Q: What does a search for surface states (r2SCAN) give for BaGa₄O₇ (#163) (remark: may differ on a face or cut of like energy)?
A: The calculated part of the gap that surface states fill is 0.39 eV, the calculated reach of filled surface states into the gap is 0.34 eV and the calculated reach of empty surface states into the gap is 0.05 eV.

Q: What does a search for surface states (r2SCAN) give for SrSiO₂(OH)₂ (#19) (remark: may differ on a face or cut of like energy)?
A: The calculated part of the gap that surface states fill is 0.65 eV, the calculated reach of filled surface states into the gap is 0.42 eV and the calculated reach of empty surface states into the gap is 0.22 eV.